[rev-vdW-DF2] the reaction Ru(acac)2(CO)2* → Ru(CH3C(O)CHC(CH2)O)(acac)(CO)2* + H* on Ru(10-15) precovered with 8.9 H per nm², 1.69 nm² cell, acac: acetylacetonate (remark: this method missed its lab check on clean surfaces' barriers; any barrier to entering the layer is left out): transition-state energy referenced to the vapour-phase reactant = -1.95 eV
[optB88-vdW//rev-vdW-DF2] H loss from SiH3Cl* to give SiH2Cl* and H* on the Si-terminated (112) facet of tetragonal-phase MoSi2 already carrying 6.5 Br adatoms per nm², supercell area of 1.24 nm² (remark: the same calculation in rev-vdW-DF2 missed its lab check on clean surfaces' barriers; the layer has a lower arrangement that the search missed; the barrier may be too high, as the path starts above the reactants' lowest state; the surface itself rearranges; the layer rearranges into a higher form than its reference, and a lower one may exist): transition-state energy referenced to the vapour-phase reactant = 0.65 eV